Calculated properties

- Ag1 Cl1, thin (110)-oriented layer, about 10 Å thick, with Cu for the outermost Ag: DFT (PBEsol) mean NN distance 2.449 Å, vertical distance between the top and bottom atoms 7.452 Å, nearest-neighbour separation between a substitutional atom and the host film 2.190 Å
- Mg1 O5 Sn1 Ti1 (Cmc21): DFT-LDA average electron effective mass 1.32 mₑ